Simulation summary

## amorphous In-Zn oxide (In:Zn = 1:5), In atom (bonded to 5 O and 1 H; to 6 O without the defect; 2.38 Å from the defect) at an O vacancy holding two H (charge +2; as one H on metal and a hydroxyl; the missing O was bonded to 2 In and 2 Zn; nearest metals Zn at 1.8 Å, In at 2.4 Å, In at 2.4 Å, Zn at 2.8 Å and Zn at 3.6 Å)
LAK on r2SCAN geometries results
remark: such values missed their lab check, which had only other elements; a learned potential made the glass
¹¹⁵In quadrupolar coupling constant C_Q: 229 MHz

## hydroxylated hexagonal La2O3(0001) (10.0 OH/nm²), surface O atom (bonded to H and 2 La, and to Hf of the adsorbate; 0.1 Å above the adsorbate-free surface's top heavy atom) beside intact adsorbed HfCl4, adsorbed at an areal density of 0.83/nm²
r2SCAN ΔSCF on r2SCAN+rVV10 geometries results
remark: its lab check passed, but had no case like this; one of several forms of this termination; the surface is metastable, as it has a lower form; a bond of the surface opens; a little less sure, as it converged slowly
O 1s binding energy (referenced to the vacuum level of the adsorbate-free surface, calibrated to one measured line): 535.09 eV

## wurtzite AlN with Ti on 8.33% of the cation sites and C on 8.33% of the anion sites, stress-free, one quasi-random Al44Ti4C4N44 cell, lowest unconstrained path found for polarization reversal in 48 formula units
r2SCAN+rVV10 results
saddle-point volume per cation site: 21.57 Å³
c/a at the transition state: 1.593
calculated band-gap energy (at the transition state): 2.82 eV

## clean β-Ga2O3(010) slab, surface Ga atom (bonded to 3 O, and to Cl of the adsorbate; 0.1 Å above the adsorbate-free surface's top heavy atom; Ga-O 1.77 to 1.91 Å, Ga-adsorbate Cl 2.31 Å; one of 2 alike) beside reacted HfCl4 (split into Cl3Hf (on Ga and O) and Cl (on Ga)), adsorbed at an areal density of 0.73/nm²
HSE06 ΔSCF on r2SCAN+rVV10 geometries results
remark: its lab check passed, but had no case like this; the surface is metastable, as it has a lower form; other products may be lower
Ga 2p3/2 CLS relative to the substrate component: 0.11 eV

## amorphous SiO2 with 4.1 OH per nm², band of the Si-O stretch of OH bonded to Si (mixed with the Si-O stretch of O bonded to Hf and Si; one mode per cell) at the reacting site before the step (O)2Hf(NEtMe)2* + H2O → (O)2Hf(NEtMe)(OH)* + HNEtMe (earlier: Hf(NEtMe)4 binds at O-H and loses NEtMe as HNEtMe, then the grafted group loses NEtMe as HNEtMe to another O-H), 1.5 nm² cell
rev-vdW-DF2 results
remark: such values missed their lab check in r2SCAN+rVV10; one small patch, and a learned potential made the glass
harmonic frequency: 950 cm-1

## m-hafnia, calcium-on-hafnium substitution complexed with the fluorine interstitial, M_tot = 1 μ_B at q = -2, M_tot = 0 μ_B at q = -3, metastable state at q = -3
DD-r2SCAN results
remark: one charge is never the lowest (negative U); such values missed their lab check
vertical photoluminescence energy for electron capture at charge -2: 1.92 eV
vertical electron photoionization energy of the defect in charge state -3: 5.35 eV

## cobalt disilicide (Fm-3m), vanadium interstitial
PBEsol on r2SCAN geometries results
remark: not checked against measurements
solution energy of V relative to bulk V: -0.96 eV

## amorphous InGaZnO4 of low density (4.75 g/cm³), O atom (neighbours Zn at 1.91 Å (which has 4 O), In at 2.07 Å (4 O), In at 2.20 Å (5 O); 2.87 Å from the defect) at an O vacancy (charge 0; the missing O was bonded to 3 In; nearest metals In at 1.8 Å, In at 1.9 Å, In at 2.3 Å, Ga at 3.2 Å and Zn at 3.6 Å), 1 eV broadening, energy scale calibrated to ZnO's measured peak
r2SCAN with half a core hole results
remark: not checked against measurements; a learned potential made the glass
cross section at the 1st of 4 maxima in the O K-edge NEXAFS spectrum: 0.64 Mb
σ_abs at O K-edge peak 2 of 4: 0.89 Mb
O K-edge absorption cross section at the 3rd of 4 peaks: 0.76 Mb
σ_peak (O K-edge, peak 4 of 4): 0.50 Mb